Computed values

Task: estimate the AM05 result for orthorhombic FeC₂ (Pnnm, #58) (keeping the FeN₂ lattice).
Answer: electronic density of states near the Fermi level (within about 0.4 eV) 0.794 states/eV per atom, degree of spin polarisation around EF -31.53 % and largest local magnetic moment (spin contribution) 0.353 μ_B

Q: What does HISS+SOC give for monoclinic ZrSi₂ (P2₁/m, #11)?
A: The electronic density of states near the Fermi level (within about 0.4 eV) is 0.223 states/eV per atom.

Q: What does DFT-HSE06 give for trigonal Ba₃CaFe₂Se₉ (P3m1, #156) (remark: not the ground state)?
A: The electronic density of states near the Fermi level (within about 0.4 eV) is 0.309 states/eV per atom, the degree of spin polarisation around EF is -0.37 % and the largest local magnetic moment (spin contribution) is 3.725 μ_B.

Q: What does r²SCAN+D3(BJ) give for 1T-TiSe2 (P-3m1)?
A: The electronic density of states near the Fermi level (within about 0.4 eV) is 0.298 states/eV per atom and the highest zone-center phonon frequency of the computed cell is 306.3 1/cm.

Task: estimate the rVV10 result for Nb2TiSnS8 (P-1).
Answer: electronic density of states near the Fermi level (within about 0.4 eV) 0.428 states/eV per atom, G_VRH 24.91 GPa, VRH-averaged elastic modulus E 61.25 GPa, highest zone-center phonon frequency of the computed cell 323.4 1/cm and Poisson's ratio (Voigt–Reuss–Hill average) 0.229

Task: estimate the LDA (VWN) result for monoclinic TaOsRh₂ (C2/m, #12).
Answer: electronic density of states near the Fermi level (within about 0.4 eV) 0.704 states/eV per atom

Q: What does DFT (LDA) give for hexagonal Ta₂Ru₃VN₆ (P6̄m2, #187) (keeping the Ta₂Nb₃VN₆ lattice)?
A: The electronic density of states near the Fermi level (within about 0.4 eV) is 0.815 states/eV per atom.

Q: What does AM05 give for tetragonal Hf₃ZrGe₄Sb₄ (I4mm, #107) (P = 4 GPa)?
A: The electronic density of states near the Fermi level (within about 0.4 eV) is 0.322 states/eV per atom.

Q: What does DFT-r2SCAN give for tetragonal WMn₂Pt (P4/mmm, #123)?
A: The electronic density of states near the Fermi level (within about 0.4 eV) is 0.625 states/eV per atom, the degree of spin polarisation around EF is -45.90 % and the largest local magnetic moment (spin contribution) is 2.670 μ_B.

Q: What does rev-vdW-DF2 give for Ta2NbCN2 (Imm2)?
A: The electronic density of states near the Fermi level (within about 0.4 eV) is 0.252 states/eV per atom.

Task: estimate the DFT-PBEsol result for YMn2SnSi (Cmcm).
Answer: electronic density of states near the Fermi level (within about 0.4 eV) 0.654 states/eV per atom, degree of spin polarisation around EF -16.59 %, G_VRH 44.59 GPa, VRH-averaged elastic modulus E 118.3 GPa, highest zone-center phonon frequency of the computed cell 393.8 1/cm and largest local magnetic moment (spin contribution) 2.052 μ_B

Q: What does DFT-HSE06 give for Nb10MnRe (I4/mmm)?
A: The electronic density of states near the Fermi level (within about 0.4 eV) is 0.775 states/eV per atom.

Q: What does r²SCAN+rVV10 give for tetragonal Cs₄In₄PoTe₃ (I4mm, #107)?
A: The electronic density of states near the Fermi level (within about 0.4 eV) is 0.188 states/eV per atom.

Q: What does DFT-PBEsol give for orthorhombic MgMnPt₂ (Pmmm, #47) (P = 4.5 GPa)?
A: The electronic density of states near the Fermi level (within about 0.4 eV) is 0.399 states/eV per atom, the highest zone-center phonon frequency of the computed cell is 324.5 1/cm and the largest local magnetic moment (spin contribution) is 3.802 μ_B.

Task: estimate the DFT (LDA) result for CTiV (P3m1) (3 + 3 superlattice).
Answer: electronic density of states near the Fermi level (within about 0.4 eV) 0.831 states/eV per atom

Q: What does DFT (LDA) give for L10 IrMn (P4/mmm) (+2.25% uniaxial strain along [001], other dimensions held)?
A: The electronic density of states near the Fermi level (within about 0.4 eV) is 1.137 states/eV per atom and the largest local magnetic moment (spin contribution) is 2.312 μ_B.